| Crystal | Theory | Distance to the nearest Cu atom (at its lowest site) [Å] | Height above the clean surface's outermost atom (at its lowest site) [Å] | Bader charge (at its lowest site) [e] | Magnitude of its Hirshfeld spin moment (at its lowest site) [μB] | Energy in the hcp hollow less that in the fcc hollow [eV] |
|---|---|---|---|---|---|---|
| single Ru atom adsorbed on Cu(111) at a biaxial strain of −1.5% | r2SCAN+rVV10 | 2.44 | 1.90 | 0.12 | 2.61 | 0.010 |